First-principles data

Task: estimate the r2SCAN+rVV10 result for the band of the symmetric Si-O stretch of O bonded to Ga and Si (mixed with the bend of OH bonded to Ga and In; Ga-O stretch of O bonded to Ga and Si; one mode per cell) at the reacting site after the step O-H* + O-SiH3* → (O)2SiH2* + H2 (earlier: SiH3(NiPr2) binds at O-H and loses NiPr2 as HNiPr2) on amorphous InGaZnO4 surface carrying 6.9 × 10¹⁴ OH/cm² (slab model with a cell area of 1.2 nm²) (remark: one small patch, and a learned potential made the glass; the product may have lower forms).
Answer: average length of the stretching bonds 1.629 angstrom, longitudinal Cartesian force constant between the bonded atoms 26.4 eV/Å² and band composition (share of the assigned motion) 43 %

Task: estimate the PBEsol ΔSCF on r2SCAN+rVV10 geometries result for an O atom (bonded to Ru, and to Hf of the surface) of intact adsorbed RuO4 on hydroxylated m-HfO2(-111) surface with terminal OH, bridging OH and H2O coverages of 2.3, 2.3 and 2.3 nm⁻² (areal coverage of 0.76 per square nanometer) (remark: its lab check passed, but had no case like this; a bond of the surface opens; less sure, as electrons probably drifted into a level that the hole pulls down).
Answer: binding energy E_b of the oxygen 1s level with respect to the vacuum level of the surface without adsorbates (calibrated to one measured line) 535.32 eV and O 1s core-level shift with respect to the substrate line 0.44 eV

Task: estimate the CCSD(T)//ωB97X-D3(BJ) result for gas-phase ligand exchange between TiH2I2 and SiH4 to form TiH3I and SiH3I (remark: not checked against measurements).
Answer: enthalpy change from reactants to products at 298 K 135.6 kJ mol⁻¹

Task: estimate the HSE06 ΔSCF on r2SCAN+rVV10 geometries result for a surface Ti atom (bonded to 5 O, and to O of the adsorbate; 1.5 Å below the adsorbate-free surface's top heavy atom) beside the adsorbed product of the step O-TiCl3* + H2O → O-TiCl2(OH)* + HCl (earlier: TiCl4 binds at O-H and loses Cl as HCl) on anatase TiO2(001) hydroxylated to 4.7 terminal OH groups/nm² (areal coverage of 0.78 per square nanometer) (remark: its lab check passed, but had no case like this; the real surface's full reconstruction is left out; the product may have lower forms; less sure for a transition metal in a compound).
Answer: Ti 2p3/2 core-level shift with respect to the substrate line 0.11 eV